When the •Ga≡N3 defect near the interface of SiO2 on polar-face Al0.25Ga0.75N (0.6 Å into the Al0.25Ga0.75N from interface 1, the metal face, (0001), of Al0.25Ga0.75N against SiO2, total charge 0, reaction: among the atoms of Ga-Cl + H2O, a step that breaks Al-Cl and forms Al-O) is calculated with r2SCAN + transition-state theory with a kT/h prefactor (remark: one path at one site in one model; a more direct path may be much lower; may include a change elsewhere in the stack; not checked against measurements), the log10 k_reverse (s⁻¹) at 125 °C is -10.6 and the log10 k_reverse (s⁻¹) at 400 °C is -0.8. We ran r2SCAN+rVV10 on wurtzite Al0.67Sc0.33N with 4.17% Mg and 4.17% Hf on the cation sublattice (stress-free, one Al28Sc16Hf2Mg2N48 SQS, homogeneous ferroelectric reversal along the path through the layered-hexagonal nonpolar reference) and found that its mean distance moved by the anions relative to the cations is 1.002 Å and its path-averaged dynamical charge of the anion is -3.04 e. We ran transition-state theory on r2SCAN+rVV10 with rev-vdW-DF2's prefactor on Sn adatom on bare TiN(111), Ti-terminated (remark: this method missed its lab check on barriers; the program warned about an electronic state; the slab's magnetism may be an artefact; only a scale, as the barrier is under 3 kT) and found that its adatom hop rate per path along the easy diffusion direction at 250 °C is 1e+11 s⁻¹ and its adatom hop rate per path along the easy diffusion direction at 400 °C is 1.9e+11 s⁻¹. We ran HSE06 ΔSCF on r2SCAN geometries on an O atom (neighbours Ga at 1.93 Å (which has 3 O), Ga at 1.97 Å (4 O), Zn at 2.10 Å (5 O), In at 2.27 Å (5 O); 2.87 Å from the defect) at an O vacancy (charge 0; the missing O was bonded to 2 Ga and 1 Zn; nearest metals Ga at 1.5 Å, Ga at 1.5 Å, Zn at 2.0 Å, Ga at 2.9 Å and Zn at 3.5 Å) in amorphous In-Ga-Zn oxide (In:Ga:Zn = 1:3:2) (remark: not checked against measurements; a learned potential made the glass) and found that its ΔEB(O 1s) with respect to the pristine-film O average is 0.28 eV. We ran PBEsol on HSE06 geometries on Mg incorporated on the B sublattice neighboring C incorporated on the B sublattice (Mg_B–C_B) in h-BN in P63/mmc (at the measured lattice, charge -1, spin 1/2, about C1 symmetry, nucleus: B with 3 N at 1.38 to 1.51 Å, 2.59 Å from the atom with the most spin) (remark: this charge is never the stable one) and found that its isotropic hyperfine parameter a for ¹¹B is 2.03 MHz, its ¹¹B anisotropic hyperfine constant b (A∥ = a + 2b) is 2.12 MHz, its ¹¹B quadrupolar coupling constant CQ is 3.08 MHz and its Voronoi spin population of the atom is 0.035 electrons. We ran ωB97X-D3(BJ) on gaseous Si(OSiH3)3(cyclo[C(CH3)CHCHCHCH]) and found that its net dipole moment is 0.56 D. When a Ga atom (bonded to 4 O; 2.49 Å from the defect) at interstitial H (charge -1; as a hydroxyl; nearest metals Zn at 2.5 Å, Ga at 2.5 Å, Zn at 2.6 Å, Zn at 2.7 Å and Zn at 3.0 Å) in amorphous gallium zinc oxide with an atomic Ga:Zn ratio of 1:2 is calculated with r2SCAN (remark: such values missed their lab check; a learned potential made the glass; metals trap two of the electrons, and in HSE06 such forms are almost never as stable as charge +1; includes a lasting rearrangement of the glass), the gallium-71 quadrupolar coupling C_Q is 21.6 MHz and the electric-field-gradient (EFG) asymmetry η is 0.72. We ran transition-state theory on r2SCAN+rVV10 on the reaction S-S + H2O → S-OH + H-S of one molecule with one S-S bond in GeS2 (amorphous) (bond length 2.06 Å at one typical site, S under attack bonded to 1 S and 1 Ge, leaving S to 1 S and 1 Ge, inclined 102° to the bond) (remark: not checked against measurements; a learned potential made the glass; the highest of 2 saddles; no tunnelling or back reaction) and found that its common logarithm of the preexponential factor A in s⁻¹ (T = 25 °C, zero-point contribution included) is 13.7, its log₁₀ k (k in s⁻¹, from the reactant complex, 400 °C) is -9.3, its log₁₀ k_eff (effective rate per bond in s⁻¹, equilibrium with 1 bar gas, 400 °C) is -14.1, its common logarithm of the preexponential factor A in s⁻¹ (T = 400 °C, zero-point contribution included) is 12.8, its log₁₀ k (k in s⁻¹, from the reactant complex, 900 °C) is -0.2 and its log₁₀ k_eff (effective rate per bond in s⁻¹, equilibrium with 1 bar gas, 900 °C) is -5.7. When interstitial Ni in monoclinic HfO2 in P21/c (net spin 1 μB at charge +1 and 0 μB at charge 0) is calculated with r2SCAN (remark: a lower electronic state was found; one vibration describes it poorly; the host also self-traps holes; such values missed their lab check), the PL FWHM (0 K, hole capture, initial charge 0) is 0.38 eV. We ran r2SCAN on a free-standing 2.95 nm thick (110) film of TiAl in P4/mmm (indices of the four-atom cell, 21 atomic layers, both faces Al-terminated, 300 K, current along [001]) (remark: not checked against measurements; magnetic here, unlike the bulk, perhaps spuriously; functionals differ widely on its moments) and found that its Sharvin conductance per unit width is 21.6 G₀/nm, its specific ballistic conductance Gb/A is 0.568 ×10¹⁵ S/m², its ballistic conductance per area normalized to the bulk value is 0.799, its σ/σ_bulk (same constant τ) is 0.748 and its G↑/(G↑ + G↓) in the ballistic limit (↑ = majority spin) is 51 %. When an In atom (with a share of the trapped electrons; neighbours O at 2.12, 2.13, 2.27 and 2.38 Å; nearest metal Ga at 2.76 Å; 1.62 Å from the defect) at an O vacancy (charge 0; the missing O was bonded to 2 In and 1 Ga; nearest metals In at 1.6 Å, Ga at 1.7 Å, In at 2.2 Å, In at 3.1 Å and Zn at 3.5 Å) in a-In–Ga–Zn–O with cation ratio In:Ga:Zn = 3:1:1 is calculated with r2SCAN (remark: a learned potential made the glass), the change in atomic-sphere s occupancy Δns (same atom, with the defect minus without) is 0.08. We ran rev-vdW-DF2 on Al(CH3)2Cl(ads) → Al(CH3)2(ads) + Cl(ads) on the Rh(100) surface (remark: this method missed its lab check; it probably has a faster way to split) and found that its energy barrier for the surface reaction from the adsorbed initial state is 0.21 eV and its transition-state energy referenced to the vapour-phase reactant is -2.02 eV.